Calculated properties

With optB88-vdW//rev-vdW-DF2, we obtain for the Ru(0001)-mediated conversion of Ru(cyclo[C(CHCH3)CHCHCHCHCH])(1,3-CHD)* to Ru(1,3-CHD)* and cyclo[C(CHCH3)CHCHCHCHCH]* (chd: 1,3-cyclohexadiene) (remark: the same calculation in rev-vdW-DF2 missed its lab check; close to its periodic image, so may depend on the cell's size; the barrier may be far too high, as the path may not begin at the reactant's lowest pose; no saddle, as the path falls straight to the products) a barrier along the proposed path, relative to the adsorbed reactant of 0.31 eV. With r²SCAN+rVV10//rev-vdW-DF2, we obtain for the surface reaction SiClN(CH3)2* → SiN(CH3)2* + Cl* on the Si-terminated MnP-type RhSi(011) surface (axes b < a < c) (remark: the same calculation in rev-vdW-DF2 missed its lab check; no saddle, as the path falls straight to the products) a barrier along the proposed path, relative to the adsorbed reactant of 0.45 eV. With optB88-vdW//rev-vdW-DF2, we obtain for the reaction Al(CH3)3F* → Al(CH3)2F* + CH3* on Al/Ir-terminated IrAl(110) (remark: the same calculation in rev-vdW-DF2 missed its lab check; no saddle was found on the path) a barrier along the proposed path, relative to the adsorbed reactant of 0.02 eV. Calculations on the splitting of surface-bound SiBrCl3 into surface-bound SiCl3 and one bromine adatom on the silicon/titanium-terminated (131) face of C54 TiSi2 (a-axis shortest, c-axis longest) with optB88-vdW//rev-vdW-DF2 (remark: the same calculation in rev-vdW-DF2 missed its lab check; no saddle was found on the path) yield a barrier along the proposed path, relative to the adsorbed reactant of 0.01 eV and an energy of the highest point on the proposed path relative to the gas-phase reactant of -1.02 eV. Calculations on the dissociation of adsorbed Mo(CH3NCH2) into adsorbed Mo and adsorbed CH3NCH2 on the Si-terminated (112) surface of tetragonal MoSi2 with RPBE//rev-vdW-DF2 (remark: no saddle was found on the path) yield a barrier along the proposed path, relative to the adsorbed reactant of 1.36 eV. Calculations on the reaction AlHI* → AlI* + H* on Al/Sc-terminated Al3Sc(111) with optB88-vdW//rev-vdW-DF2 (remark: the same calculation in rev-vdW-DF2 missed its lab check; no saddle, as the path falls straight to the products) yield a barrier along the proposed path, relative to the adsorbed reactant of 0.43 eV. With r²SCAN+rVV10//rev-vdW-DF2, we obtain for the reaction O3* → O2* + O* on Rh(211) (remark: the same calculation in rev-vdW-DF2 missed its lab check; it probably has a faster way to split; no saddle, as the path falls straight to the products; the slab's lower magnetic state isn't used; the top lies below the separated reactants or products) a barrier along the proposed path, relative to the adsorbed reactant of -0.17 eV and an energy of the highest point on the proposed path relative to the gas-phase reactant of -3.54 eV. Calculations on the reaction Al(CH3CH(CH2)CH3)(CH2CHCH2)* → Al(CH3CH(CH2)CH3)* + CH2CHCH2* on Al/Ni-terminated NiAl(110) with r²SCAN+rVV10//rev-vdW-DF2 (remark: the same calculation in rev-vdW-DF2 missed its lab check; no saddle was found on the path) yield a barrier along the proposed path, relative to the adsorbed reactant of 0.11 eV. With rev-vdW-DF2, we obtain for Mo(CO)6* → Mo(CO)5* + CO* on NH-precovered Mo(110) (4.6 NH/nm²) (supercell area of 1.75 nm²) (remark: this method missed its lab check on clean surfaces' barriers; no saddle, as the path falls straight to the products) a barrier along the proposed path, relative to the adsorbed reactant of 0.21 eV and an energy of the highest point on the proposed path relative to the gas-phase reactant of -4.34 eV. With r²SCAN+rVV10//rev-vdW-DF2, we obtain for the reaction Al(N(CH3)2)(C2H5)2* → Al(N(CH3)2)(C2H5)* + C2H5* on Al-terminated Al3Ta(110) (remark: the same calculation in rev-vdW-DF2 missed its lab check; no saddle was found on the path; the top lies below the separated reactants or products) a barrier along the proposed path, relative to the adsorbed reactant of 0.17 eV and an energy of the highest point on the proposed path relative to the gas-phase reactant of -2.17 eV. With rev-vdW-DF2, we obtain for the reaction SiH2I2* → SiHI2* + H* on Si-terminated ZrSi2(021) (axes c < a < b) (remark: this method missed its lab check; no saddle, as the path falls straight to the products; further bonds break past the saddle) a barrier along the proposed path, relative to the adsorbed reactant of 0.07 eV and an energy of the highest point on the proposed path relative to the gas-phase reactant of -0.63 eV. With optB88-vdW//rev-vdW-DF2, we obtain for the bond scission of adsorbed SiCl2OH that gives SiCl2* and OH* on Si-terminated WSi2(112) with the tetragonal crystal structure (remark: the same calculation in rev-vdW-DF2 missed its lab check; no saddle, as the path falls straight to the products; the top lies below the separated reactants or products) a barrier along the proposed path, relative to the adsorbed reactant of -0.03 eV. Calculations on the reaction Al(CH3CH(CH2)CH3)2F* → Al(CH3CH(CH2)CH3)F* + CH3CH(CH2)CH3* on Al/Co-terminated CoAl(110) with r²SCAN+rVV10//rev-vdW-DF2 (remark: the same calculation in rev-vdW-DF2 missed its lab check; an earlier saddle may be higher; no saddle was found on the path; the slab's lower magnetic state isn't used; the top lies below the separated reactants or products) yield a barrier along the proposed path, relative to the adsorbed reactant of -0.10 eV and an energy of the highest point on the proposed path relative to the gas-phase reactant of -2.34 eV. With RPBE//rev-vdW-DF2, we obtain for SiH3OC(CH3)(CHC(CH3)(O))(a) → SiH2OC(CH3)(CHC(CH3)(O))(a) + H(a) on nickel(111) (remark: a lower, chelated state may have been missed; it probably has a faster way to split; no saddle was found on the path; further bonds break past the saddle; the reactant is unbound in this method, so this means little) a barrier along the proposed path, relative to the adsorbed reactant of 0.04 eV. With RPBE//rev-vdW-DF2, we obtain for the surface reaction CH3N(CH2)CH2O_ads → CH3N(CH2)CH2_ads + O_ads on single-crystal Cu(111) (remark: no saddle was found on the path; the top lies below the separated reactants or products) a barrier along the proposed path, relative to the adsorbed reactant of 0.48 eV. Calculations on the reaction Al(CH3CH(CH2)CH3)3* → Al(CH3CH(CH2)CH3)2* + CH3CH(CH2)CH3* on Al-terminated θ-CuAl2(001) precovered with 15.9 Al per nm² (1.83 nm² cell) with optB88-vdW//rev-vdW-DF2 (remark: the same calculation in rev-vdW-DF2 missed its lab check on clean surfaces' barriers; the surface itself rearranges; a bond is so stretched that an adsorbate may be little more than its pieces; an adsorbed state may be short-lived; no saddle was found on the path) yield a barrier along the proposed path, relative to the adsorbed reactant of 0.00 eV. Calculations on the dissociation of adsorbed SiH2I into adsorbed SiH2 and adsorbed I on the Ru/Si-terminated (110) surface of CsCl-type RuSi with optB88-vdW//rev-vdW-DF2 (remark: the same calculation in rev-vdW-DF2 missed its lab check; no saddle was found on the path) yield a barrier along the proposed path, relative to the adsorbed reactant of 0.18 eV. With optB88-vdW//rev-vdW-DF2, we obtain for SiHF3(a) → SiF3(a) + H(a) on the Si-terminated (10-12) face of TaSi2 (remark: the same calculation in rev-vdW-DF2 missed its lab check; no saddle, as the path falls straight to the products) a barrier along the proposed path, relative to the adsorbed reactant of 0.13 eV and an energy of the highest point on the proposed path relative to the gas-phase reactant of -0.17 eV. With rev-vdW-DF2, we obtain for the surface reaction O3_ads → O2_ads + O_ads on single-crystal Ir(211) (remark: this method missed its lab check; a stray imaginary mode, so a lower structure may lie near; it probably has a faster way to split; no saddle, as the path falls straight to the products) a barrier along the proposed path, relative to the adsorbed reactant of 0.00 eV. With RPBE//rev-vdW-DF2, we obtain for the surface reaction SiHF3_ads → SiF3_ads + H_ads on single-crystal W(110) (remark: it probably has a faster way to split; no saddle was found on the path; the reactant is unbound in this method, so this means little; the top lies below the separated reactants or products) a barrier along the proposed path, relative to the adsorbed reactant of -0.04 eV. Calculations on the reaction Hf(HN(CH3)2)(NH2)* → Hf(NH2)* + HN(CH3)2* on Hf/N-terminated HfN(100) with rev-vdW-DF2 (remark: this method missed its lab check; the program warned about an electronic state; no saddle, as the path falls straight to the products) yield a barrier along the proposed path, relative to the adsorbed reactant of 0.73 eV. With optB88-vdW//rev-vdW-DF2, we obtain for splitting of SiH3SiHSiH3* into SiH3SiH* + SiH3* on the mixed cobalt/silicon-terminated CoSi2(110) surface (remark: the same calculation in rev-vdW-DF2 missed its lab check; an adsorbate has partly split; the barrier may be far too high, as the path may not begin at the reactant's lowest pose; no saddle, as the path falls straight to the products) a barrier along the proposed path, relative to the adsorbed reactant of 0.51 eV. Calculations on the reaction Al(CH3CH(CH2)CH3)(Cp)* → Al(Cp)* + CH3CH(CH2)CH3* on Al-terminated γ-TiAl(110) with RPBE//rev-vdW-DF2 (remark: no saddle, as the path falls straight to the products; the top lies below the separated reactants or products) yield a barrier along the proposed path, relative to the adsorbed reactant of -0.07 eV. Calculations on the reaction Ta(NH)F* → Ta(HF)N* on N-terminated ε-TaN(10-11) with optB88-vdW//rev-vdW-DF2 (remark: the same calculation in rev-vdW-DF2 missed its lab check; no saddle, and the path may rise further; the top lies below the separated reactants or products) yield a barrier along the proposed path, relative to the adsorbed reactant of 2.81 eV. With RPBE//rev-vdW-DF2, we obtain for Ir(CH2CHCH2)2(CH2CCH2)* decomposition to Ir(CH2CHCH2)2* + CH2CCH2* on an Si-terminated IrSi(011) slab with axes labelled so that b < a < c (remark: the barrier may be far too high, as the path may not begin at the reactant's lowest pose; no saddle was found on the path) a barrier along the proposed path, relative to the adsorbed reactant of 0.48 eV. Calculations on SiH2I2(a) → SiHI2(a) + H(a) on the Si-terminated (10-12) face of NbSi2 with RPBE//rev-vdW-DF2 (remark: an adsorbate has partly split; it probably has a faster way to split; no saddle, as the path falls straight to the products; further bonds break past the saddle) yield a barrier along the proposed path, relative to the adsorbed reactant of 0.23 eV. Calculations on the reaction Ni(PF3)4* → Ni(PF3)3* + PF3* on Ni-terminated δ-Ni2Si(100) (axes b < a < c) with r²SCAN+rVV10//rev-vdW-DF2 (remark: the same calculation in rev-vdW-DF2 missed its lab check; the barrier may be too low, as DFT didn't follow the whole path; no saddle, as the path falls straight to the products; a reactant or product has no intact minimum; the top lies below the separated reactants or products) yield a barrier along the proposed path, relative to the adsorbed reactant of -0.13 eV and an energy of the highest point on the proposed path relative to the gas-phase reactant of -0.96 eV. Calculations on the dissociation of SiClN(C(CH3)(NCH3))(CH3)* into Me-amd* and SiCl* on Ni/Si-terminated NiSi(111) (Me-amd: N,N'-dimethylacetamidinate) with RPBE//rev-vdW-DF2 (remark: no saddle, as the path falls straight to the products; the top lies below the separated reactants or products) yield a barrier along the proposed path, relative to the adsorbed reactant of -0.20 eV. With r²SCAN+rVV10//rev-vdW-DF2, we obtain for the reaction Co(CH3NC(CH3)NCH2)(Me-amd)* → Co(Me-amd)* + CH3NC(CH3)NCH2* on Co/Si-terminated CoSi(100) (Me-amd: N,N'-dimethylacetamidinate) (remark: the same calculation in rev-vdW-DF2 missed its lab check; the energy of spin polarization is rev-vdW-DF2's; no saddle, and the path may rise further; the slab's lower magnetic state isn't used) a barrier along the proposed path, relative to the adsorbed reactant of 0.55 eV. With rev-vdW-DF2, we obtain for the formation of Mo(NH2)I3* and I* from Mo(NH2)I4* on the Mo/N-terminated β-Mo2N(001) slab (remark: this method missed its lab check; no saddle, as the path falls straight to the products) a barrier along the proposed path, relative to the adsorbed reactant of 0.00 eV.